{"formula": "Cu3Ga2Sb3", "sg": "P3", "xc": "r2SCAN+rVV10", "calculated density [g/cm^3]": 6.21, "energy relative to competing phases [meV atom⁻¹]": 254, "E_coh [eV per atom]": 3.21, "density of states at the Fermi level [per eV per atom]": 0.33}
{"formula": "Ta4Mo2C5", "sg": "R-3m", "xc": "r²SCAN", "elastic shear modulus [GPa]": 157.7, "Young's modulus [GPa]": 405}
{"formula": "YVCo₃", "sg": "Pmmn", "xc": "r²SCAN", "largest atomic magnetic moment [μB]": 1.78, "saturation magnetization [T]": 0.00, "Fermi-level spin polarization magnitude [%]": 0.00, "magnetic energy difference ΔE = E_other − E_FM (lowest-energy other order) [meV per magnetic atom]": -5}
{"formula": "Co₉Si", "sg": "R3̄m", "xc": "r²SCAN", "E_f [eV per atom]": -0.09}